DFT results

DFT-PBEsol predicts that VZn2Al in P4/mmm (-3% biaxial strain in the (100) plane) has a density of states N(E) averaged over approximately EF ± 0.2 eV of 0.327 states/eV per atom, a Fermi velocity averaged over the Fermi surface of 4.468 10⁵ m/s, a total energy per atom referenced to zero strain of 23.84 meV per atom and a mean in-plane normal stress in the tension-positive convention of -9.345 GPa. SevenNet-l3i5 (machine-learned potential) gives YInSi2O7 in C2 (remark: without LO-TO splitting) a highest-frequency Γ mode without LO–TO splitting of 1045 cm-1. PBE+U gives EuRhTl2Si2 in Imma a formation energy of -0.1 eV atom⁻¹. DFT (LDA) gives NaLiSe2 in P3m1 a formation energy of -0.8 eV atom⁻¹. WC gives Li2TaNbO6 in C2 (+1% uniaxial strain along [001]) a calculated band gap Eg of 3.8 eV. PBE+U predicts that Ca3TbMn4O12 in Pm has an atomic volume of 11 Å3/atom. PET-OMat-S (machine-learned potential) predicts that 14H-SiC in P3m1 (-1.6% uniaxial strain along [1-100]) has a total energy per atom referenced to zero strain of 3.911 meV per atom and a uniaxial normal stress (compression negative) of -7.444 GPa. vdW-DF-cx predicts that ZrVSiGe in Pmm2 (-1.2% biaxial strain in the (001) plane) has a calculated band gap Eg of 0.0 eV. LDA+U gives Mg3ZnO4 in Pm-3m (+1.2% uniaxial strain along [111]) a total energy per atom referenced to zero strain of 1.178 meV per atom and a uniaxial normal stress (compression negative) of 3.935 GPa. PW91 predicts that NiSi2 in Fm-3m has a density of states N(E) averaged over approximately EF ± 0.2 eV of 0.302 states/eV per atom and a Fermi velocity averaged over the Fermi surface of 6.915 10⁵ m/s. DFT-PBEsol predicts that ZnBi2TiO6 in R3 has a calculated Eg^dir of 2.751 eV. DFT-PBEsol gives BaSrZr2S6 in P-6m2 (at 0.5 GPa) an atomic volume of 24 Å3/atom. r2SCAN+D3(BJ) gives BaSnNCl in R3m a calculated band gap Eg of 1.8 eV. GFN1-xTB (tight binding) gives NbTi2MoS8 in P-6m2 (-0.8% uniaxial strain along [11-20]) an atomic volume of 17 Å3/atom. PET-OMat-S (machine-learned potential) gives MnFeNi6 in P4/mmm a minimum optical phonon frequency ω_min at the Γ point (imaginary modes negative) of 156.5 cm-1. PBE+D3 gives GaBP2 in P3m1 an atomic volume of 16 Å3/atom.